DFT results

- Sc3RuIr2Al3 in P-62m, ε_[0001] = -1.2%, uniaxial: BLYP (remark: doubtful) density of states within about 0.2 eV of the Fermi level 0.788 states/eV per atom
- NbRhAuZn in I-4m2: r2SCAN formation energy -0.3 eV/atom